DFT results

With r2SCAN ΔSCF on r2SCAN+rVV10 geometries, we obtain for a surface Mo atom (bonded to O and 10 Mo, and to C of the adsorbate; 1.0 Å below the adsorbate-free surface's top heavy atom) beside reacted InMe3 (split into CH3In (on Mo) and 2 × CH3 (on Mo)) on Mo(110), with half a layer of O in threefold hollows (2×1) (coverage 0.89 per nm²) (remark: its lab check passed, but had no case like this; other products may be lower) a core-level Mo 3d5/2 binding energy (from the Fermi level, calibrated to one measured line) of 228.15 eV, a core-level Mo 3d5/2 binding-energy shift (relative to the substrate's own line) of 0.26 eV, an initial-state part of the Mo 3d5/2 shift (relative to the substrate's own line) of 0.32 eV and a final-state (screening) part of the Mo 3d5/2 shift (relative to the substrate's own line) of -0.06 eV.

With r²SCAN, we obtain for a Zn atom (with a share of the trapped electrons; neighbours O at 1.97, 2.00 and 2.01 Å; nearest metal Zn at 2.60 Å; 3.12 Å from the defect) at an O vacancy holding one H (charge -1; as H on metal; the missing O was bonded to 1 Ga and 3 Zn; nearest metals Ga at 1.7 Å, Zn at 2.0 Å, Zn at 2.7 Å, Zn at 3.1 Å and Zn at 3.2 Å) in amorphous indium gallium zinc oxide with an atomic ratio of In:Ga:Zn = 1:3:6 (remark: not checked against measurements; a learned potential made the glass; it may ionize in a larger cell; metals trap two of the electrons, and in HSE06 such forms are almost never as stable as charge +1; without the cell's charged background, about 0.2 eV higher per unit of positive charge; with the core hole its sign may differ) an initial-state Zn 1s binding-energy shift (relative to its element's mean in the defect-free film) of 0.14 eV and an initial-state Zn 1s binding-energy shift (relative to the same atom without the defect) of 0.36 eV.

Calculations on a pair of neutral H and S atoms in vacuum (energies in the center-of-mass system, collision at zero impact parameter, lowest state found) with scalar-relativistic PBE0 (remark: not checked against measurements) yield a distance of closest approach (at 1 eV) of 0.939 Å, a distance of closest approach (at 3 eV) of 0.888 Å, a distance of closest approach (at 10 eV) of 0.775 Å, a distance of closest approach (at 30 eV) of 0.618 Å, a distance of closest approach (at 100 eV) of 0.4107 Å and a distance of closest approach (at 300 eV) of 0.2359 Å.

Calculations on a single H substituting for one O in amorphous Ga–Zn oxide of composition Ga:Zn = 5:1 (q = +1, H–Ga = 1.55 Å, nearest O at 2.60 Å from H) with r²SCAN (remark: a learned potential made the glass; this method's wavenumbers just missed their lab check) yield a highest harmonic wavenumber of H of 1937 cm-1 and a Bader charge of H of -0.39 e.